Calculated properties

Task: estimate the r2SCAN meta-GGA result for Mg2Y6GaSi3 (#107).
Answer: formation energy -0.42 eV per atom

Q: What does r2SCAN+SOC give for Ti2Ru2CN (#44) (remark: doubtful: it includes the strain energy of another functional's geometry)?
A: The formation energy is -0.56 eV per atom.

Task: estimate the DFT (PBEsol) result for Fe5Ni3 (#155).
Answer: formation energy 0.11 eV per atom

Task: estimate the SCAN result for InPS2Se2 (C2) (remark: doubtful: it includes the strain energy of another functional's geometry).
Answer: formation energy -0.42 eV per atom

Task: estimate the r2SCAN meta-GGA result for In2Ga2AlP5 (I-4m2).
Answer: formation energy -0.49 eV per atom

Q: What does DFT (PBEsol) give for BAl3N3P (#38)?
A: The formation energy is -0.95 eV per atom.

Q: What does r2SCAN meta-GGA give for Zn7Sb (#187)?
A: The formation energy is 0.17 eV per atom.

Q: What does SOGGA give for Co2Ni2GeSi (P4mm)?
A: The formation energy is -0.36 eV per atom.